Simulation summary

* Mo₂Sc₂C₃ (C2/m): OFR2 DOS within ~0.2 eV of EF 0.369 states/eV per atom
* Ga₂In₂CdZnSe₄Te₄ (C2): r²SCAN theoretical band-gap energy 1.24 eV